Calculated properties

According to harmonic transition-state theory on RPBE//rev-vdW-DF2, the surface reaction MoF₆_ads → MoF₅_ads + F_ads on Mo(321) with 5.4 × 10¹⁴ cm⁻² of preadsorbed Al (slab cell with a surface area of 1.11 nm²) (remark: may be too fast, as any rise to the separated fragments isn't counted) has a log10 of the forward rate constant in s⁻¹ (200 °C) of 13.0, a log10 of the forward rate constant in s⁻¹ (300 °C) of 13.0, a log10 of the forward rate constant in s⁻¹ (400 °C) of 13.0 and a log10 of the reaction probability per collision from the gas (300 °C) of 0.0.

At the r2SCAN meta-GGA level, Ir migration by the interstitial mechanism in Ta (P42/mnm) shows a Bader charge of Ir (at the transition state) of -1.99 e, a magnetic moment of Ir (at the transition state) of 0 μB, a relaxation volume (at the transition state) of 22.1 Å³ and a shortest Ir-Ta distance (at the transition state) of 2.44 Å.

At the HSE06 on r2SCAN geometries level, an In atom (bonded to 6 O; 3.50 Å from the defect) at an O vacancy (charge +2; the missing O was bonded to 3 In; nearest metals In at 2.4 Å, In at 2.5 Å, Zn at 2.8 Å, In at 3.2 Å and In at 3.4 Å) in amorphous In-Zn mixed oxide with a molar In-to-Zn ratio of 2:1 (remark: such values missed their lab check, which had only other elements; a learned potential made the glass) shows a quadrupole coupling C_Q of ¹¹⁵In of -298 MHz.

At the RPBE//rev-vdW-DF2 level, the reaction W(CO)6(g) + 6 O3(g) → W(s) + 6 CO2(g) + 6 O2(g) (remark: this method missed its lab check, putting depositions too far uphill) shows an electronic reaction energy of -22.83 eV, a reaction free energy with each gas at 1 bar (200 °C) of -25.63 eV, a reaction free energy with each gas at 1 bar (300 °C) of -26.24 eV and a reaction free energy with each gas at 1 bar (400 °C) of -26.84 eV.

According to r2SCAN meta-GGA, lateral S diffusion within the coincidence-lattice interface of Cu(111) on N-terminated TiN(111) (surface cell ratio 4:3, misorientation 30°, ε1 = -2.4% and ε2 = -2.4% in TiN) (remark: this method missed its lab check; an idealized interface) has an activation energy including any defect formation (along [-101]) of 0.61 eV, an activation energy including any defect formation (along [1-21]) of 0.61 eV, an activation energy in the easiest direction minus the bulk's of -0.87 eV and an activation energy in the easiest direction minus the bulk's, plus the segregation energy of -0.99 eV.

According to r2SCAN meta-GGA, an O atom (bonded to 3 In; 3.27 Å from the defect) at interstitial H (charge -1; as H on metal; nearest metals Ga at 1.6 Å, In at 2.1 Å, In at 2.6 Å, In at 3.2 Å and In at 3.5 Å) in amorphous In-Ga mixed oxide with a molar In-to-Ga ratio of 2:1 (remark: not checked against measurements; a learned potential made the glass; usually not the lowest form at this charge; without the cell's charged background, about 0.2 eV higher per unit of positive charge; with the core hole its sign may differ) has an initial-state O 1s binding-energy shift (relative to its element's mean in the defect-free film) of -0.07 eV and an initial-state O 1s binding-energy shift (relative to the same atom without the defect) of 0.03 eV.

At the HSE06 hybrid DFT level, Mn on Ga's site next to S on N's site in wurtzite GaN (P63mc) (charge 0, spin 5/2, about Cs symmetry, nucleus: N with 3 Ga at 1.91 Å and 1 Mn at 2.03 Å, 2.03 Å from the atom with the most spin) shows a principal ¹⁴N hyperfine value (smallest in size) of 0.20 MHz, a principal ¹⁴N hyperfine value (middle in size) of 0.33 MHz, a principal ¹⁴N hyperfine value (largest in size) of 0.94 MHz and a core-polarization part of the isotropic ¹⁴N hyperfine coupling of -0.34 MHz.

At the r2SCAN+rVV10 level, a Cl atom (in Cl3Si; bonded to Si, and to Hf of the surface; Cl-Si 2.15 Å, Cl-surface Hf 2.93 Å) of the adsorbed product of the step SiCl3* → SiCl2* + Cl* (earlier: Si2Cl6 dissociates at its bond to SiCl3; SiCl3 = trichlorosilyl) on clean (1̄11)-oriented monoclinic HfO₂ surface (adsorbed at a surface density of 0.76 × 10¹⁴ per cm²) (remark: the product may have lower forms) shows a height above the adsorbate-free surface's top heavy atom of 2.0 Å.

At the ωB97X-D3(BJ) level, the gas-phase oxidative addition of N₂H₄ to Ir(Me-amd)(CO)₂, giving Ir(Me-amd)(NH₂)₂(CO)₂ (Me-amd: N,N'-dimethylacetamidinate) (remark: spin-contaminated) shows an activation entropy at 298 K and 1 bar (from separated reactants, singlet path) of -194.9 J/(mol K) and a zero-point contribution to the activation enthalpy (from separated reactants, singlet path) of -0.9 kJ/mol.

At the r2SCAN with semicore states level, a Ga atom (bonded to 5 O at 1.90 to 2.09 Å) in amorphous In-Ga mixed oxide with a molar In-to-Ga ratio of 1:1 (non-defective cell, melt-quench realization 6) (remark: such values missed their lab check; a learned potential made the glass) shows a quadrupole coupling C_Q of ⁷¹Ga of 16.8 MHz.

According to r2SCAN+rVV10, the band of the O-H stretch of weakly hydrogen-bonded OH bonded to two Al (the 3rd highest in wavenumber of 3 such; one mode per cell) at the reacting site after the step Ru(dmbd)(CO)3 → Ru(dmbd)(CO)2* + CO (dmbd = 2,3-dimethylbutadiene) on hydroxylated (0001) surface of α-Al₂O₃ at a bridging OH coverage of 15.3 nm⁻² (1.4 nm² per periodic cell) (remark: such values missed their lab check in r2SCAN+rVV10; the product may have lower forms) has a harmonic wavenumber of 3714 cm-1 and a harmonic wavenumber with D in place of H of 2702 cm-1.

At the B3LYP-D4/C-PCM with 12 explicit outer waters level, the [CeF₄(OH)(H₂O)₂]⁻ anion in water (pentagonal bipyramidal, S = 0) shows a mean bond length from Ce to F of 2.202 Å, a mean bond length from Ce to hydroxide of 2.177 Å, a mean bond length from Ce to water of 2.583 Å, a number of hydrogen bonds donated to the outer waters of 4 and a number of hydrogen bonds accepted from the outer waters of 8.

At the PBEsol on r2SCAN geometries level, an extra Au atom in amorphous La2O3 (charge +1, mean over cells) (remark: not checked against measurements; a learned potential made the glass) shows a barrier to migrate 10 Å from its lowest site of 2.58 eV.

At the r2SCAN+rVV10 with HSE06 band edges level, platinum in an interstitial position in zinc-blende CdTe (remark: a lower state may be missing) shows a zero phonon line (electron capture at charge +1) of 1.13 eV, a relaxation energy (electron capture at charge +1) of 0.17 eV, a mean phonon energy (electron capture at charge +1) of 16 meV, a lower bound on the Huang Rhys factor (electron capture at charge +1) of 11.1, a classical barrier to nonradiative capture (electron capture at charge +1) of 1.30 eV and an emission width at 300 K (electron capture at charge +1) of 0.23 eV.

According to r2SCAN meta-GGA, a defect pair of a substitutional aluminum impurity and carbon in an interstitial position in diamond cubic Si (spin-polarized, total moment 1 μB at charge state 0 and 0 μB at charge state -1, not the lowest-energy structure but a metastable one at charge state -1) (remark: from an extrapolated curve; such barriers missed their lab check, and real ones can be far lower) has a classical capture barrier from the configuration-coordinate curves (hole capture at charge -1) of 1.56 eV.

According to B3LYP-D4/C-PCM, the fourth transition state in the aqueous cleavage of the Si-N bond of Si(NH2)2F-N(SiH3)2 (a cluster model of silicon nitride) by HO2⁻ (keeping its O-O bond) (3 further explicit waters, etchant at 1 mol/L, associative path; at this point: H transfer) has a Si-N distance (bond to the leaving group) of 1.835 Å and a magnitude of the imaginary frequency of 869 cm-1.

At the r2SCAN meta-GGA level, a Si dangling bond (backed by two Si and one Ge, a model of the Pb1 centre) with added F near the interface of SiO₂ on Si₀.₅Ge₀.₅(001) with the in-plane lattice parameter of the Si₀.₅Ge₀.₅ fixed to that of Si (located in Si₀.₅Ge₀.₅, interface 1 at a distance of 1.0 Å) (remark: one site in one model; the site was built around H, so may be tight; a lower structure may be missing; not checked against measurements) shows a binding energy (positive if bound) relative to interstitial F 8.4 Å into the Si0.5Ge0.5 (Fermi level at the VBM of Si0.5Ge0.5) of 2.62 eV, a binding energy (positive if bound) relative to interstitial F 8.4 Å into the Si0.5Ge0.5 (Fermi level at mid-gap of Si0.5Ge0.5) of 2.68 eV and a binding energy (positive if bound) relative to interstitial F 8.4 Å into the Si0.5Ge0.5 (Fermi level at the CBM of Si0.5Ge0.5) of 2.36 eV.

At the r2SCAN meta-GGA level, the P42/mnm phase of SnO₂ in which iodine substitutes for 1.04% of the oxygen atoms (5.7×10²⁰ dopants per cm³) (periodic array of neutral dopants, at the undoped r2SCAN lattice, site symmetry m) (remark: the same calculation in HSE06 missed its lab check; another form is close in energy, and other methods may prefer it) shows a change from spin-orbit coupling in the optical effective mass (undoped host with as many electrons in rigid bands) of 0.0 %.

According to DFT-LDA, 2L In₂S₃ (α-In₂Se₃ type, fourfold sides inward, AcBbA BcCaB) (-4% in-plane biaxial strain, sites labeled bottom to top, uppercase for anions and lowercase for cations) (remark: not checked against measurements; a layer's own planes slip at some shifts, so it may keep its form only by symmetry) has an interlayer spacing between the facing atomic planes of 2.890 Å, an electrostatic potential step (vacuum above minus below) of -8.0 mV, an interlayer shear mode of rigid layers of 13.8 cm-1, an interlayer breathing mode of rigid layers of 25.3 cm-1 and a mean electrostatic potential at the upper layer's atoms minus the lower's of -9.9 mV.

According to r2SCAN meta-GGA, interstitial Co in B-Ta2O5 (C2/c) (remark: a lower state may be missing; this charge state isn't settled) has a local moment on the Co atom (charge +5, in its PAW sphere) of 1.09 μB, a local moment on the Co atom (charge +4, in its PAW sphere) of 0.76 μB, a local moment on the Co atom (charge +2, in its PAW sphere) of 2.61 μB and a local moment on the Co atom (charge +1, in its PAW sphere) of 2.00 μB.

According to harmonic transition-state theory on rev-vdW-DF2, MoO₂Cl₂* dissociation into MoO₂Cl* and Cl* on Si-terminated Mo₃Si(110) with 5.9 preadsorbed I atoms per nm² (slab cell with a surface area of 1.35 nm²) (remark: this method missed its lab check on clean surfaces' barriers; the barrier may be far too high, as the path may not begin at the reactant's lowest pose; the layer rearranges into a higher form than its reference, and a lower one may exist; may be too fast, as any rise to the separated fragments isn't counted) has a log10 of the forward rate constant in s⁻¹ (200 °C) of 1.4, a log10 of the forward rate constant in s⁻¹ (300 °C) of 3.4, a log10 of the forward rate constant in s⁻¹ (400 °C) of 4.7 and a log10 of the reaction probability per collision from the gas (300 °C, if the layer doesn't block it) of -10.1.

At the rev-vdW-DF2 level, Ru(EtCp)2 adsorbed on bare TiN(111), ending in Ti (not dissociated, surface concentration 0.68E14 cm-2) (remark: partly dissociated, with a bond stretched by over 18%; at best metastable, as a reacted form is lower in r2SCAN+rVV10) shows a shortest bond from adsorbate Ru to surface Ti of 2.25 Å.

According to r2SCAN+rVV10//rev-vdW-DF2, the elementary step CHCHO* + O* → CHCO* + OH* on Rh(100) (remark: not checked against measurements) has a reaction energy (each species adsorbed separately) of -0.06 eV.

At the RPBE on r2SCAN geometries level, vacancy-mediated lanthanum diffusion in Ni₂Si (Pnma) (substitutional on the Ni site, paired with a Ni vacancy, b < a < c setting) (remark: not checked against measurements; the whole cell distorts, so it may depend on the cell's size; activation energies built on it missed their lab check) shows a migration barrier (along [010]) of 1.94 eV, a upper bound on the migration barrier (in all three dimensions) of 2.11 eV and a top of the highest hop in which the guest moves (above the lowest guest-vacancy pair) of 1.90 eV.